Computed values

Fe2Co(110) in I4/mmm, tetragonal, thickness t = 9.9 Å by EAM (force field) => γ_surf 1.67 J m⁻²
Ti3MoCo2Si3(010) in Amm2, orthorhombic, thickness t = 16.1 Å by optPBE-vdW (remark: doubtful: it includes the strain energy of another functional's geometry) => γ_surf 2.60 J m⁻²
MnPdAl2(110) in P4/mmm, tetragonal, thickness t = 8.0 Å by vdW-DF-C09 (remark: doubtful: it includes the strain energy of another functional's geometry) => γ_surf 2.12 J m⁻²
Pt4Cu3Al3(11-20) in P3m1, trigonal, thickness t = 8.3 Å by PET-OMat-S (machine-learned potential) => γ_surf 1.23 J m⁻²
Sc4AsTe4(010) in C2/m, monoclinic, thickness t = 8.0 Å by PET-OMat-S (machine-learned potential) => γ_surf 0.69 J m⁻²
VRu3Si2 in P4/mmm, (110) surface, 6.2 Å film by GGA-PBEsol => γ_surf 2.23 J m⁻²
Ca4Ga2Al(10-11) in R-3m, rhombohedral, thickness t = 4.4 Å by LDA (remark: doubtful: it includes the strain energy of another functional's geometry) => γ_surf 0.81 J m⁻²
Y3CBi(10-10) in P63/mmc, hexagonal, thickness t = 17.5 Å by SevenNet-l3i5 (machine-learned potential) => γ_surf 0.33 J m⁻²
YSc4Pd5(110) in P4/mmm, tetragonal, thickness t = 7.0 Å by r²SCAN => γ_surf 1.22 J m⁻²
Au3Sn2Bi in P21/m, (010) surface, 8.4 Å film by GGA-PBEsol => γ_surf 0.57 J m⁻²
iron (Fe) in P6/mmm, hexagonal, (11-20) face, thickness t = 7.6 Å by SevenNet-l3i5 (machine-learned potential) => γ_surf 1.54 J m⁻² [measured: Fe (Im-3m): mean surface energy 2.1 J/m² (generally measured just below the melting point)]
Ca2CdBi2(010) in Cmc21, orthorhombic, thickness t = 17.5 Å by r2SCAN+D3(BJ)-ATM+SOC (remark: doubtful: it includes the strain energy of another functional's geometry) => γ_surf 0.66 J m⁻²
Sc3Zn7Ga2(100) in C2/m, monoclinic, thickness t = 12.7 Å by LDA (remark: doubtful: it includes the strain energy of another functional's geometry) => γ_surf 1.61 J m⁻²
La6IrSn2(10-10) in P-62m, hexagonal, thickness t = 7.3 Å by PET-OMat-S (machine-learned potential) => γ_surf 0.72 J m⁻²
MgSc2Zn(110) in Fm-3m, cubic, thickness t = 4.8 Å by PET-OMAD-S (machine-learned potential) => γ_surf 1.07 J m⁻²
CaAg2S2(11-20) in P-3m1, trigonal, thickness t = 10.3 Å by r2SCAN+SOC (remark: doubtful: it includes the strain energy of another functional's geometry) => γ_surf 0.70 J m⁻²
RuSbP(110) in Pmn21, orthorhombic, thickness t = 10.6 Å by HSE (remark: doubtful: it includes the strain energy of another functional's geometry) => γ_surf 1.41 J m⁻²
Ti3Te4 in C2/m, (110) surface, 3.6 Å film by MACE-MPA-0 (machine-learned potential) => γ_surf 0.54 J m⁻²
IrRhZnSi(110) in F-43m, cubic, thickness t = 4.2 Å by LDA (remark: doubtful: it includes the strain energy of another functional's geometry) => γ_surf 2.22 J m⁻²
ScInS2 in P63/mmc, (11-20) surface, 7.3 Å film by HSE => γ_surf 0.55 J m⁻²
Ti3Co2Cu in P-3m1, (10-10) surface, 14.5 Å film by EAM (force field) => γ_surf 1.87 J m⁻²
iron(II) fluoride (FeF2) in C2/m, monoclinic, (110) face, thickness t = 9.2 Å by WC (remark: not the ground state; doubtful: it includes the strain energy of another functional's geometry) => γ_surf 0.36 J m⁻²
RuAl2 in Fddd, (001) surface, 4.4 Å film by r²SCAN => γ_surf 1.98 J m⁻²
Zr3GeO(110) in Cmcm, orthorhombic, thickness t = 10.1 Å by r2SCAN+D3(BJ) => γ_surf 2.23 J m⁻²
BaSr5O6(010) in C2/m, monoclinic, thickness t = 5.5 Å by HSE => γ_surf 1.49 J m⁻²
Pt2Pd2Ni5(001) in C2/m, monoclinic, thickness t = 11.0 Å by optPBE-vdW (remark: doubtful: it includes the strain energy of another functional's geometry) => γ_surf 1.76 J m⁻²
WAlO4(010) in Cmmm, orthorhombic, thickness t = 10.0 Å by r2SCAN+rVV10 => γ_surf 1.25 J m⁻²
MnCo2Al(110) in Fm-3m, cubic, thickness t = 8.0 Å by BEEF-vdW (remark: doubtful: it includes the strain energy of another functional's geometry) => γ_surf 2.48 J m⁻²
Sr2AgZn(110) in P4/mmm, tetragonal, thickness t = 5.4 Å by r2SCAN+SOC => γ_surf 0.54 J m⁻²
CsTmS2(11-20) in R-3m, rhombohedral, thickness t = 4.0 Å by SevenNet-0 (machine-learned potential) => γ_surf 0.37 J m⁻²
La3Ni3Ge2 in Cmcm, (110) surface, 7.8 Å film by GGA-PBEsol => γ_surf 1.11 J m⁻²
cadmium sulphide (CdS) in R3m, rhombohedral, (11-20) face, thickness t = 4.1 Å by GGA-PBEsol => γ_surf 0.35 J m⁻²